Simulation summary

HNMe2 adsorbed on bare TiN(111), ending in Ti, coverage 1.08 per nm², intact
functional: r2SCAN+rVV10
remark: the slab's magnetism is unchecked; the slab's magnetism is probably much exaggerated; at best metastable, as a reacted form is lower in r2SCAN+rVV10
shortest interfacial N-Ti bond, adsorbate N to substrate Ti: 2.30 Å
maximum change in C–N bond length upon adsorption: 0.023 Å
maximum change in N–H bond length upon adsorption: 0.010 Å